Calculated properties

scalar-relativistic Hartree-Fock gives an isolated neutral Li–Se atom pair (vs. Ecm, classical scattering on the repulsive part of V(r), lowest state found) (remark: not checked against measurements) a diffusion cross section at 100 eV of 1.79 Å², a diffusion cross section at 300 eV of 0.910 Å², a diffusion cross section at 1000 eV of 0.361 Å² and a diffusion cross section at 3000 eV of 0.134 Å².

rev-vdW-DF2 predicts that an adlayer of C6H6 on Mo/N-terminated β-Mo2N(001) (1.08 nm² cell) (remark: not checked against measurements) has a ΔE_ads per adsorbate (mean, 0.9 nm^-2, negative = exothermic) of -2.55 eV and a ΔE_ads per adsorbate (mean, 1.9 nm^-2, negative = exothermic) of -2.57 eV.

r2SCAN+rVV10 predicts that hydroxylated α-cristobalite SiO2(101) with 4.9 single silanols per nm², after adsorption of 0.6 HF per nm² (1.63 nm^2 surface supercell) has a mean net atomic charge (Bader) of added F with 1 Si neighbors of -0.87 e and a d(F-Si), mean for added F bonded to 1 Si of 1.588 angstrom.

r2SCAN+rVV10//rev-vdW-DF2 gives cleavage of fluorine from surface-bound AlH(CH3)2F, with AlH(CH3)2 and F both staying adsorbed, on Al3Ta(110) terminated by aluminum (remark: the same calculation in rev-vdW-DF2 missed its lab check) an activation energy from the adsorbed reactant of 0.64 eV.

r2SCAN-D4//ωB97X-D3(BJ) gives the gas-phase dissociative electron attachment e⁻ + Pd(allyl)H → Pd(allyl)⁻ (rearranged) + H (remark: not checked against measurements) a thermodynamic threshold (T = 0 K) of 1.88 eV.

rev-vdW-DF2 gives the band of the bend of OH bonded to two Sn (the higher in wavenumber of 2 such; 6 modes per cell) on hydroxylated rutile SnO2(110), with 4.7 terminal OH and 4.7 bridging OH per nm² (1.3 nm² cell) (remark: not checked against measurements) an out-of-plane IR intensity per cell of 6.8 km/mol.

PBEsol on r2SCAN+rVV10 geometries gives a rutile TiO2 supercell (8 formula units) with 1 La and 1 Ta substituting for Ti atoms (lowest-energy configuration in the search, zero-stress geometry, symmetry P1, a ≤ b along the parent rutile axes) (remark: not checked against measurements; the rutile cell is partly reconstructed) a mean Ta Born charge Z* parallel to a of 6.70 e, an average Born effective charge of Ta along the b axis of 6.63 e, a site-averaged BEC of Ta along c of 8.98 e, a mean O Born charge Z* parallel to a of -2.51 e, an average Born effective charge of O along the b axis of -2.54 e and a site-averaged BEC of O along c of -3.28 e.

transition-state theory on rev-vdW-DF2//r2SCAN+rVV10 predicts that the reaction MoCl5 → MoCl4* + Cl* at a full inhibitor layer of acetic acid (bound by AcOH + OH* → C2H3O2* + H2O; 5.7 per nm²), less one molecule per cell, on Co native oxide surface model: wurtzite CoO(0001), 5.7 OH/nm², all bridging (10 Pa gas pressure, 1.40 nm² cell) (remark: not checked against measurements; from a constrained structure, not a true saddle; its electronic state is in doubt; the rate leaves out the wait in a deeper state, so may be far too fast; the top may be a constrained point on the way into the layer; this method nearly closes the oxide's gap; with estimated vibrations) has an Arrhenius activation energy of the reaction from the adsorbed state at 400 °C of 0.51 eV, a log10 of the surface reaction rate constant relative to the adsorbed state, k in s⁻¹, T = 400 °C of 9.4 and a log10 of the reactive sticking coefficient at 400 °C of -0.1.

r2SCAN+rVV10 gives the reaction Y-O + H2O → Y-OH + H-O of one molecule with one Y-O bond in non-crystalline Y2O3 (site: one bond selected for low TS energy, length: 3.91 Å, attacked Y neighbours: 5 O, leaving O neighbours: 3 Y, angles to the bond at O: 81°, 89°, 136°) (remark: this method missed its lab check on reaction energies; a learned potential made the glass; other bonds change too; the search is unsure in glasses with a metal; the molecule falls apart with no barrier; the attacked bond doesn't fully break; counted from a lower form of the glass) a change in Gibbs free energy on reaction at 1 bar per gaseous species and 25 °C of -0.75 eV, a change in Gibbs free energy on reaction at 1 bar per gaseous species and 400 °C of -0.11 eV and a change in Gibbs free energy on reaction at 1 bar per gaseous species and 900 °C of 0.71 eV.

r2SCAN-D4//ωB97X-D3(BJ) predicts that the polar dissociation of an isolated TiClBr3 molecule to TiClBr2⁺ and Br⁻ by electron impact (remark: not checked against measurements) has a thermodynamic threshold (T = 0 K) of 8.66 eV.

scalar-relativistic Hartree-Fock predicts that an isolated neutral O–I atom pair (lowest state found, referenced to the free atoms) (remark: not checked against measurements) has an interaction energy at a separation of 1.1 Å of 44.31 eV, an interaction energy at a separation of 1.2 Å of 25.59 eV, an interaction energy at a separation of 1.3 Å of 14.28 eV, an interaction energy at a separation of 1.4 Å of 7.629 eV, an interaction energy at a separation of 1.5 Å of 3.854 eV and an interaction energy at a separation of 1.6 Å of 1.797 eV.

HISS gives a regular Si-Si bond with added H near the interface of nitrided SiO2 on Si(001) (z = 1.2 Å into Si, with z = 0 at interface 1) (remark: one site in one model; a metastable level in HSE06; the defect moves or rebonds away from this site; the same calculation in HSE06 missed its lab check) a thermodynamic transition level ε(+1/0) relative to the Si valence band maximum of 1.00 eV and a thermodynamic transition level ε(0/-1) relative to the Si valence band maximum of 1.18 eV.